Simulation summary

[DFT-r2SCAN] MoPt2-type Pt2V, +2% biaxial strain in the (001) plane: wavenumber of the lowest-lying optical phonon at the Brillouin zone centre (negative if imaginary) = 101.3 cm⁻¹
[EAM (force field)] L21 AlCu2Ti, +1.5% uniaxial strain along [110]: E_strained − E_unstrained = -0.650 meV atom⁻¹, uniaxial normal stress (compression negative) = -0.544 GPa
[MACE-MPA-0+D3(BJ) (machine-learned potential)] monoclinic Bi3SbO2Te4 [Cm]: bulk modulus = 39 GPa
[DFT-PBEsol] In2GeS [R-3m]: mean atomic volume = 22 A^3/atom